First-principles data

1. gaseous BBr3(NCMe)⁺, doublet, cation of: (acetonitrile)tribromoboron: ωB97X-D3(BJ) shortest B–Br bond length (central atom to ligand) 1.909 Å, longest B–Br distance from the central atom to a ligand 2.024 Å, internuclear separation R(B–N) 1.529 Å, smallest bromine–boron–bromine angle 87 °, maximum bond angle θ(Br-B-Br) 118 °, minimum bond angle θ(Br–B–N) 110 °